{"formula": "Cu2TiP", "sg": "I41/amd", "xc": "r²SCAN", "product of resistivity and electron mean free path along the least favourable axis [×10⁻¹⁶ Ω m²]": 24.0}
{"formula": "RbCdInBr6", "sg": "P312", "xc": "r²SCAN+rVV10", "m_h (∥ ab) [m_0]": 3.6}
{"formula": "C18H14F4I2N4", "sg": "C2/m", "xc": "r²SCAN+rVV10", "average C Bader charge [e]": 0.36, "average H Bader charge [e]": 0.05, "average N Bader charge [e]": -1.27, "average I Bader charge [e]": 0.32, "average F Bader charge [e]": -0.69}
{"formula": "K2Pt(CN)4Cl2", "sg": "P21/c", "xc": "r²SCAN", "potassium electric field gradient (V_zz) [×10²¹ V/m²]": 1.03, "electric field gradient asymmetry η at the potassium nucleus": 0.14, "magnitude of e²qQ/h at the K site [MHz]": 1.50, "highest nuclear quadrupole resonance frequency of potassium [MHz]": 0.752, "chlorine electric field gradient (V_zz) [×10²¹ V/m²]": 32.1, "electric field gradient asymmetry η at the chlorine nucleus": 0.03}
{"formula": "Y3Rh4Ge4", "sg": "Immm", "xc": "r²SCAN", "remark": "metallic, and in good metals electrons carry most of the heat", "B/G": 2.19, "compressional wave velocity [km s⁻¹]": 5.30, "transverse wave speed c_T [km s⁻¹]": 2.82, "mean acoustic wave velocity [km s⁻¹]": 3.15, "θ_Debye [K]": 359, "κ_min [W/(m·K)]": 0.89}
{"formula": "PbCs2I3Cl", "sg": "Immm", "xc": "r²SCAN shifted to the HSE06 gap+SOC", "refractive index n_a at 589 nm": 1.92, "refractive index n_b at 589 nm": 2.30, "refractive index n_c at 589 nm": 2.18}
{"formula": "BiPb2CsBr8", "sg": "P2/m", "xc": "r²SCAN+rVV10 shifted to the HSE06 gap", "n(589 nm) at 37° from c": 2.20, "refractive index n_b at 589 nm": 2.24, "refractive index at 589 nm in a direction 37° from the a axis": 2.35}
{"formula": "Ir3NiSi2", "sg": "P-4m2", "xc": "r²SCAN", "product of resistivity and electron mean free path along the least favourable axis [×10⁻¹⁶ Ω m²]": 9.28}